First-principles data

1. B6CaHfMg6O18 (R-3, no. 148), O_{i}: DFT (r2SCAN) E_bind (single O interstitial) -0.75 eV, ΔV on adding one O atom -6.0 Å³, ΔM_tot of the cell on adding one O atom 0.00 μ_B
2. EuMn2O5 (Pbam, no. 55), O_{i}: DFT (r2SCAN) E_bind (single O interstitial) -0.67 eV, ΔV on adding one O atom 7.6 Å³, ΔM_tot of the cell on adding one O atom 0.00 μ_B, magnitude of the relaxation volume of a single O interstitial 7.57 Å³
3. HfZrN2 (R-3m), interstitial O: DFT (r2SCAN) E_bind (single O interstitial) 0.93 eV, ΔV on adding one O atom 11.3 Å³, ΔM_tot of the cell on adding one O atom 0.00 μ_B
4. BiIn3Te2 (I4/mmm), interstitial O: r2SCAN+rVV10 E_bind (single O interstitial) 1.49 eV, ΔV on adding one O atom 10.7 Å³, ΔM_tot of the cell on adding one O atom 0.00 μ_B
5. Fe7Ni5 (Cmmm, no. 65), O_{i}: DFT (r2SCAN) E_bind (single O interstitial) 1.22 eV, ΔV on adding one O atom 9.0 Å³, ΔM_tot of the cell on adding one O atom 0.57 μ_B
6. L12 Al3Sc, O_{i}: DFT (r2SCAN) E_bind (single O interstitial) 3.10 eV, ΔV on adding one O atom 11.9 Å³, ΔM_tot of the cell on adding one O atom 0.00 μ_B
7. BiInO4 (Cmmm, no. 65), O_{i}: DFT (r2SCAN) E_bind (single O interstitial) -1.67 eV, ΔV on adding one O atom 7.8 Å³, ΔM_tot of the cell on adding one O atom 0.00 μ_B
8. Ge4Ir (P3121, no. 152), O_{i}: DFT (r2SCAN) E_bind (single O interstitial) 1.60 eV, ΔV on adding one O atom 7.7 Å³, ΔM_tot of the cell on adding one O atom 0.00 μ_B